Simulation summary

A Zn atom (bonded to 5 O; 3.90 Å from the defect) at an O vacancy (charge +2; the missing O was bonded to 2 In and 2 Zn; nearest metals Zn at 1.8 Å, Zn at 2.0 Å, In at 2.4 Å, In at 2.4 Å and Ga at 3.1 Å) in amorphous InGaZnO_x (In/Ga/Zn molar ratio 5/1/3) was studied in HSE06 on r2SCAN geometries (remark: such values missed their lab check; a learned potential made the glass; includes a lasting rearrangement of the glass), where its ⁶⁷Zn NQCC (C_Q) equals 18.3 MHz. An ordered monolayer of the amine C8H19N (R-NH2 → RNH2*, R = octyl) on bare Pd(111) (4.36 molecules per nm², 2 per cell) was studied in optB88-vdW on rev-vdW-DF2 geometries (remark: not checked against measurements; r2SCAN+rVV10's magnetism here may be an artefact; noisy by about 0.05 eV), where its bare-surface work function Φ0 equals 5.57 eV. Within r2SCAN ΔSCF on r2SCAN+rVV10 geometries, an O atom (in OH; bonded to H, and to 2 Pt of the surface) of the adsorbed product of the step H2O → OH* + H* (H2O dissociates at a bond to H) on Pt(111) (clean surface) (coverage 0.94 per nm²) (remark: not checked against measurements; the program warned about the relaxation's electronic state; the product may have lower forms) is found to have an EB(O 1s) + Φ(adsorbate-free surface) − EB(O 1s of O bonded to 2 H in gas-phase H₂O) of -3.74 eV, an O 1s binding-energy shift excluding final-state relaxation, with the pre-adsorption surface work function added (reference: O bonded to 2 H in gas-phase H₂O) of 2.05 eV and a final-state (FS) term of the O 1s CLS (ref. O bound to 2 H in H₂O gas, adsorbate-free surface WF added) of -5.79 eV. Within PBEsol ΔSCF on HSE06 geometries, an O atom (bonded to 1 B at 1.37 Å and 1 Si at 1.66 Å with an angle of 144°; bonded to the added B; 5.4 Å into the amorphous Si4O5N2 from the interface) at a Si dangling bond (backed by two N and one O) with B in place of the Si (charge 0; 4.0 Å into the amorphous Si4O5N2 from the interface) in a stack of Si(001) with an overlayer of Si₄O₅N₂ (remark: atoms' shifts narrowly missed their lab check; one small model of the interface) is found to have an O 1s binding energy shift with respect to the same atom without the defect of 0.13 eV, an O 1s core-level shift in the initial-state approximation, with respect to the same atom in the absence of the defect of 0.03 eV and a contribution of final-state screening to the oxygen 1s XPS shift compared with the same atom without the defect of 0.10 eV. Within LAK with a full core hole on r2SCAN geometries, an O atom (neighbours Ga at 1.89 Å (which has 3 O), Ga at 1.98 Å (5 O), Ga at 2.06 Å (5 O); 3.02 Å from the defect) at an O vacancy (charge 0; the missing O was bonded to 3 Ga and 1 Zn; nearest metals Ga at 1.4 Å, Ga at 1.8 Å, Zn at 2.6 Å, Ga at 2.8 Å and Ga at 3.5 Å) in amorphous Ga-Zn oxide (Ga:Zn = 5:1) (1 eV broadening, energy scale calibrated to ZnO's measured peak) (remark: such values missed their lab check; a learned potential made the glass; includes a lasting rearrangement of the glass) is found to have an onset energy of the oxygen K-edge NEXAFS spectrum at the 0.25 Mb level of 531.80 eV, a normalized first moment of the O K-edge XAS spectrum over 528–548 eV of 538.70 eV, an E_peak (O K-edge XAS, peak 1 of 3) of 534.3 eV, an O K-edge absorption peak energy (2nd of 3 peaks) of 539.3 eV and an O K-edge XANES peak position (peak 3 of 3) of 546.8 eV. Within r²SCAN, a pair made of an interstitial F atom and a substitutional B impurity in diamond-cubic germanium (at the measured lattice, charge 0, Cs symmetry, local vibrational mode: the 4th highest of 4) is found to have a harm. freq. of 416 cm-1 and a mode wavenumber in the harmonic approximation (defect B as B-10 rather than B-11) of 421 cm-1. Within HSE06, Na substituting for Ga in zinc-blende gallium monoarsenide (in its lowest form at each charge) (remark: the spin is unsure) is found to have a V_rel (q = 0) of 14.3 Å³, a min. slope of formation energy vs. (001) biaxial tensile strain across orientational variants of the defect, charge 0 of -101 meV/%, a maximum dE_f/dε over defect orientations for biaxial tensile strain in the (001) plane, charge state 0 of -60 meV/%, a rate of change of the formation energy with uniaxial-stress tensile strain along [110], q = 0, lowest value over orientations of -59 meV/% and a strain derivative of the defect formation energy for uniaxial stress along [110] (tensile strain positive), charge state 0, maximum over defect orientations of -30 meV/%. the thermal ALD cycle TaCl₅ → purge → Al(C₂H₅)₃ → purge for Al₃Ta on the Al-terminated (110) surface of Al₃Ta (doses: 10 Pa for 2 s then 100 Pa for 10 s, with 5 s purges) was studied in a mean-field microkinetic model on rev-vdW-DF2 (worse than guessing on published processes) (remark: this model missed its lab check; saturation is unsure, as dense layers rebuild the surface; no growth of Al3Ta; that may be false, as this functional puts deposition too far uphill), where its net GPC (Ta, 100 °C) equals 0.046 atoms/nm². Within r²SCAN, a single interstitial Sb atom in a-Ir₄₅Ta₅₅ (relaxed from the largest voids, mean over sites) (remark: a learned potential made the glass) is found to have a Bader partial charge of antimony at the transition state of the lowest-activation-energy hop of -0.12 e, a VB(Sb) at the TS of the lowest-Ea hop of 19.7 Å³, an on-site magnetic moment of antimony at the saddle point of the lowest-activation-energy hop of 0 Bohr magnetons and a first-neighbor distance of Sb at the saddle of the hop with the lowest activation energy of 2.53 Å. A C atom (in a molecule with no bond to the surface; bonded to 2 H and 2 C; one of 2 alike) of intact adsorbed (1,3-cyclohexadiene)(methylcyclopentadienyl)iridium on (101)-oriented α-cristobalite SiO₂ with a single-silanol surface concentration of 4.9 × 10¹⁴ cm⁻² (coverage 0.61 per nm²) was studied in HSE06 ΔSCF on r2SCAN+rVV10 geometries (remark: not checked against measurements), where its core-level C 1s binding-energy shift (relative to C bonded to 2 H and 2 C in gaseous Ir(MeCp)(chd)) equals 0.13 eV. Within optB86b-vdW on r2SCAN geometries, Mg diffusion by exchange with a vacancy in hafnium diboride (space group P6/mmm) (on Hf's site, paired with a vacancy of Hf) (remark: not checked against measurements; activation energies built on it missed their lab check) is found to have an Em in the (001) plane of 5.68 eV, an upper limit on the migration energy for diffusion in all three dimensions of 8.89 eV and a highest transition-state energy among the impurity hops, referenced to the ground-state impurity–vacancy complex of 2.34 eV. Within optB88-vdW//rev-vdW-DF2, conversion of surface-bound cyclo[CCCH₂CH₂CCCHCH] to cyclo[CCCH₂CHCCCHCH] by O adatoms, with OH* as co-product, on Ir(100) (remark: not checked against measurements) is found to have a reaction energy relative to isolated adsorbed species, without coadsorbate interactions of -0.04 eV. Within HSE06-D3(BJ)//r2SCAN+rVV10, the reaction Hf* + F* + Hacnac(g) → Hf(acnac)* + HF(g) (acnac = 4-iminopent-2-en-2-olate) at a top Hf atom (originally bonded to 6 F; already out on the surface, 6.3 Å from its lattice site) on F-covered monoclinic HfO₂(1̄11), 18.3 F atoms/nm² (in a rebuilt form of the surface, 1.31 nm² cell) (remark: not checked against measurements; the surface has many rebuilt forms, and lower ones may exist; the surface is metastable, as it has a lower form) is found to have a reaction energy of ligand uptake of -0.81 eV. Within PBEsol ΔSCF on r2SCAN+rVV10 geometries, a Cl atom (bonded to Hf, and to Ga of the surface) of intact adsorbed HfCl4 on bare In0.5Ga0.5As(110) (coverage 0.69 per nm²) (remark: its lab check passed, but had no case like this; the alloy is an ordered stand-in) is found to have a Cl 2p3/2 core ionization energy (relative to the vacuum level of the surface with no adsorbate, calibrated using one experimental peak) of 203.76 eV. N on C's site with added H near the interface of nitrided SiO2 on the polar faces of 4H-SiC (6.4 Å into the 4H-SiC from interface 1, the Si face, (0001), of 4H-SiC against nitrided SiO2) was studied in HISS (remark: one site in one model; not checked against measurements), where its H binding energy Eb (free-atom reference, positive if bound, EF at 4H-SiC midgap) equals 0.33 eV and its hydrogen binding energy referenced to the isolated atom in the n-type limit (Fermi energy at the CBM of 4H-SiC, positive if favorable) equals 2.17 eV. Within r²SCAN, a Ge DB (three Ge back bonds) with the DB atom replaced by Sb near the GeO₂/Ge(001) interface (1.4 Å into the Ge from interface 2) (remark: one site in one model; one charge is only metastable; an unsure charge correction; the same calculation in HSE06 missed its lab check) is found to have a thermodynamic transition level ε(0/-2) relative to the Ge valence band maximum of 0.57 eV.